First-principles data

Within r²SCAN, orthorhombic VW5Ir6 in Immm (remark: metallic, and in good metals electrons carry most of the heat) is found to have a ratio of bulk to shear moduli (K/G) of 1.80, a longitudinal elastic wave velocity (vl) of 5.51 km s⁻¹, a transverse acoustic velocity of 3.12 km s⁻¹, a Debye velocity of 3.47 km s⁻¹, a Debye temperature TD of 421 K and a κL,min of 1.1 W m⁻¹ K⁻¹.

orthorhombic TiCrFe in Amm2 was studied in r²SCAN, where its density of states at the Fermi level equals 0.74 per eV per atom.

Within r2SCAN+rVV10, C9H18N2O3S in P21 is found to have a distance to the convex hull of 142 meV atom⁻¹, a crystal binding energy relative to isolated atoms of 4.33 eV atom⁻¹ and a crystallographic density Dx of 1.49 g cm⁻³.

Within r2SCAN+U, triclinic BaCu2(PO4)2 in P-1 is found to have a Bader volume averaged over Ba sites of 25.0 Å^3, a Bader volume averaged over Cu sites of 11.0 Å^3, a Bader volume averaged over P sites of 2.9 Å^3 and a Bader volume averaged over O sites of 15.8 Å^3.

Within r²SCAN, tetragonal Pd5Cu4Al in P4/mmm is found to have a density of states at the Fermi level of 0.25 per eV per atom.

Within r2SCAN+U, trigonal FeRhSbO6 in P-31c is found to have an electric field gradient Vzz at Fe of -1.10 ×10²¹ V/m², an EFG asymmetry parameter η at the Fe site of 0.00, an electric field gradient Vzz at Rh of 9.67 ×10²¹ V/m², an EFG asymmetry parameter η at the Rh site of 0.00, an electric field gradient Vzz at Sb of 5.19 ×10²¹ V/m² and an EFG asymmetry parameter η at the Sb site of 0.00.

Within r²SCAN, orthorhombic SrZnIn in Pnma is found to have a density of states at the Fermi level of 0.56 per eV per atom.

orthorhombic LaMg2VN4 in Pmn21 was studied in r²SCAN, where its electric field gradient Vzz at La equals 8.33 ×10²¹ V/m², its EFG asymmetry parameter η at the La site equals 0.24, its absolute value of eQV_zz/h at the lanthanum nucleus equals 41.5 MHz, its highest La NQR frequency equals 8.84 MHz, its electric field gradient Vzz at Mg equals -0.78 ×10²¹ V/m² and its EFG asymmetry parameter η at the Mg site equals 0.90.

tetragonal Mn3Pd2Au in P4/mmm was studied in r²SCAN, where its resistivity × MFP, worst axis equals 77.6 ×10⁻¹⁶ Ω m².

Within r²SCAN, monoclinic AgAu2Sn8 in C2/m is found to have a first-neighbor distance r(Au–Sn) of 2.83 angstrom and a first-neighbor distance r(Ag–Sn) of 2.90 angstrom.

hexagonal Sc10Ge3Si3 in P-62m was studied in r²SCAN, where its bare Drude plasma energy equals 1.74 eV, its lowest principal unscreened plasma frequency equals 1.59 eV, its lowest plasmon frequency equals 15.53 eV, its solar absorptance αs (opaque) equals 50 %, its luminous transmittance of a 10 nm thick film equals 24 % and its width of the hyperbolic region equals 0.00 eV.

Mg2FePd9 in P4/mmm was studied in r²SCAN, where its magnetization equals 0.31 T and its electron spin polarisation at εF equals -30 %.

tetragonal Fr4InSbCl12 in P4/mmm was studied in r2SCAN+rVV10, where its calculated electronic band gap equals 1.3 eV.

Within r²SCAN, Ac3InGa5O14 in P321 is found to have a net spin moment μS from a spin-orbit calculation of 0.97 μB per formula unit.

hexagonal LaMg3Ag2 in P6/mmm was studied in r²SCAN, where its first-neighbor distance r(Mg–Ag) equals 2.86 angstrom and its first-neighbor distance r(La–Ag) equals 3.42 angstrom.

Sr2CaMoO6 in Pmmn was studied in r²SCAN, where its hole effective mass along the a axis equals 0.90 m_e, its m*h,∥c equals 2.1 m_e and its hole effective mass along b equals 20 m_e.

tetragonal YPdSi3 in I4mm was studied in r²SCAN, where its average imaginary part of the interband relative permittivity (800–2500 nm) equals 33.

Within r2SCAN+rVV10, tetragonal Cu2MoS4 in P-42m is found to have a Bader volume averaged over Cu sites of 13.2 Å^3, a Bader volume averaged over Mo sites of 13.6 Å^3 and a Bader volume averaged over S sites of 27.1 Å^3.

Within r²SCAN, tetragonal Nb3Au in P4/mmm is found to have an avg. Bader charge (Nb) of 0.45 e and an avg. Bader charge (Au) of -1.34 e.

LaCu9Al2 in I41/amd was studied in r²SCAN, where its La 5d partial density of states at the Fermi level per eV per La atom equals 1.33, its La 4f partial density of states at the Fermi level per eV per La atom equals 0.10, its Cu 3d partial density of states at the Fermi level per eV per Cu atom equals 0.13 and its Al 3p partial density of states at the Fermi level per eV per Al atom equals 0.74.

Within r2SCAN + SOC, orthorhombic K2IrCl5·H2O in Pnma is found to have a valence-band spin splitting Δv of 0.00 meV, a VB spin-splitting coefficient α of 0.00 eV Å, a SOC-induced conduction-band spin splitting of 0.00 meV and a conduction-band spin-splitting coefficient α of 0.00 eV Å.

Within r2SCAN+U+rVV10 shifted to the HSE06 gap, trigonal Cs3TlMn2Br8 in P-3m1 is found to have a long-wavelength refractive index of 1.78, an electronic part of the relative permittivity (εel) of 3.16, a refractive index n (λ = 589 nm) of 1.82, a double refraction at long wavelengths of 0.063, a double refraction for 589 nm light of 0.069 and an Abbe number Vd of 24.

Within r²SCAN, tetragonal GeO2 in I41/amd is found to have a ΔEf of -1.7 eV atom⁻¹. When GeO2 (phase not stated) is measured, the formation enthalpy is -580 kJ/mol (298 K).

orthorhombic LaAg5Se4 in Immm was studied in r²SCAN, where its 4d orbital population per Ag atom (occupied states) equals 9.9, its centre of gravity of the occupied Ag 4d states with respect to the Fermi energy equals -3.99 eV, its 5d orbital population per La atom (occupied states) equals 1.8, its 4f orbital population per La atom (occupied states) equals 0.2, its centre of gravity of the occupied La 4f states with respect to the Fermi energy equals -1.52 eV and its 4p orbital population per Se atom (occupied states) equals 4.8.